Computed values

* Ca$_{4}$PBiBrCl (P2/m): HSE06 hybrid DFT (remark: doubtful: the cell and its end members may not have kept one structure) energy relative to the composition-weighted average of Ca$_{4}$PBiBr$_{2}$ and Ca$_{4}$PBiCl$_{2}$ in their P2/m forms 9.483 meV/atom
* LiCuInAlSe$_{4}$ (I$\bar{4}$): WC ΔE$_{f}$ -0.7 eV atom⁻¹
* ZnHfBi (P4/nmm): PET-OMat-S (machine-learned potential) elastic constant C$_{44}$ 26.69 GPa, VRH Poisson's ratio 0.346, polycrystalline longitudinal elastic wave velocity v$_{l}$ 2.951 km/s, aggregate shear-wave velocity V$_{S}$ 1.431 km/s, elastic Debye temperature θ$_{D}$ 169.1 K
* LaZn4Pd (F-43m): revTPSS cell volume per atom 17 A^3/atom
* SrSe$_{2}$ (I4/mmm): HSE06 hybrid DFT calculated band gap 0.0 eV
* L21 Fe$_{2}$GaV, (001) in-plane biaxial strain of -0.75%: r2SCAN+SOC cell volume per atom 11 A^3/atom
* Ba$_{2}$Mn$_{2}$FeCoP$_{4}$ (C222), under an applied pressure of 9 GPa: HSEsol+SOC calculated band gap 0.0 eV
* FrNa2I2Br (Cm): r2SCAN0 calculated E$_{g}$ (direct) 5.111 eV
* Rb$_{2}$InSbTe$_{4}$ (P2/m): PET-MAD-S 1.6 (machine-learned potential) G$_{Hill}$ 15.09 GPa, Hill-averaged Young's modulus 38.28 GPa, VRH Poisson's ratio 0.268, polycrystalline longitudinal elastic wave velocity v$_{l}$ 3.033 km/s, aggregate shear-wave velocity V$_{S}$ 1.707 km/s, elastic Debye temperature θ$_{D}$ 170.0 K
* K$_{5}$H$_{4}$F (R$\bar{3}$m): r2SCAN+D3(BJ) static dielectric constant κ 6
* Cs$_{2}$TaOBrCl$_{4}$ (I4mm): r2SCAN meta-GGA length of lattice vector a 7.241 Å, c 10.89 Å, crystal density 3.980 g/cm^3, avg. NN distance r$_{NN}$ 2.577 Å
* SrHOI (P6$_{3}$mc): DFT (PBEsol) calculated E$_{g}$ (direct) 3.504 eV
* InAl$_{2}$PAs$_{2}$ (I$\bar{4}$m2), uniaxial ε_[110] = -3%, ε$_{⊥}$ = 0: M05 calculated band gap 2.8 eV
* ZrFe$_{5}$ (F$\bar{4}$3m), under an applied pressure of 5 GPa: CHGNet 0.3.0 (machine-learned potential) cell volume per atom 13 A^3/atom
* V6Pd2CuAu (Amm2), -2% uniaxial strain along [001]: r2SCAN meta-GGA cell volume per atom 14 A^3/atom
* HfV$_{2}$Si$_{6}$ (C222): r2SCAN meta-GGA lowest zone-center optical phonon frequency (negative if imaginary) 116.3 cm^-1
* SnGe3C2 (Cm), at 8 GPa: r2SCAN meta-GGA (remark: without LO-TO splitting) top zone-centre optical mode 1026 cm^-1
* MnSi$_{2}$ (manganese disilicide) (Fm$\bar{3}$m): RPA@PBEsol (remark: doubtful: it includes the strain energy of another functional's geometry) ΔE$_{f}$ 0.0 eV atom⁻¹
* Zr$_{2}$Te (P$\bar{3}$m1): mBEEF density of states N(E) averaged over approximately E$_{F}$ ± 0.2 eV 0.454 states/eV per atom, average band velocity magnitude at E$_{F}$ 2.330 10⁵ m/s
* Ni$_{3}$N (nickel nitride) (P$\bar{6}$m2), with the lattice vectors of Mn$_{3}$N: r2SCAN meta-GGA density of states N(E) averaged over approximately E$_{F}$ ± 0.2 eV 0.616 states/eV per atom, average band velocity magnitude at E$_{F}$ 2.868 10⁵ m/s, spin polarization ratio near the Fermi energy -46.67 %, maximum local spin moment 0.708 μB
* YCu2Ag2Zn2 (Imm2): DFT-LDA density of states N(E) averaged over approximately E$_{F}$ ± 0.4 eV 0.408 states/eV per atom, energy relative to the composition-weighted average of YCu$_{4}$Zn$_{2}$ and YAg$_{4}$Zn$_{2}$ in their I4/mmm forms 24.48 meV/atom
* NaGaI4 (I-4): evGW0@r2SCAN calculated E$_{g}$ (direct) 5.857 eV
* SnAgSb (P4/nmm): HSE06 hybrid DFT ΔE$_{f}$ 0.1 eV atom⁻¹
* ferroelectric lithium tantalate (R3c), (10$\bar{1}$0) in-plane biaxial strain of +1.6%: SCAN0 calculated E$_{g}$ (direct) 6.299 eV [observed: unstrained LiTaO3 (R3c): smallest direct gap 4.9 eV (298 K)]